DFT results

NaCl-type TlBr(001) surface, 10.2 Å slab by PBE+rVV10L => electron affinity χ 3.0 eV
ordered Mg0.25Zn0.75O(11-20) surface [P3m1, trigonal], 4.8 Å slab by LDA => E_vac − E_VBM 6.1 eV
Mn2CdSi [P4/mmm, tetragonal] by GGA-PBEsol => bulk modulus K 147 GPa
InAlGa2O6 [R3, rhombohedral] by r²SCAN => bulk modulus K 217 GPa
rock-salt PbTe [Fm-3m, cubic] by HSE06 => calculated band gap 0.9 eV [experiment: band gap 0.3 eV (approximate)]
ThReB4 [Cmmm], Mn substituting for Re, 1 in 4 by r²SCAN (remark: doubtful: a missing or small moment may come from starting with too little spin, or none) => average DOS within approximately ±0.4 eV of the Fermi level 0.254 states/eV per atom
VW2, (001) surface slab, ~13 Å thick ({110} of the parent cubic lattice), outermost W replaced by Re by GGA-PBEsol => average nearest-neighbor distance ⟨d_NN⟩ 2.543 Å, thickness d from the bottommost to the topmost atom 10.46 Å, nearest-neighbor distance between a substituted site and the rest of the film 2.481 Å
NbWSSe3 [P3m1], As substituting for Se (site 1 of 3), 1 in 12 by PET-OMAD-S (machine-learned potential) (remark: doubtful: it includes the strain energy of another functional's geometry) => energy of substitution 1.5 eV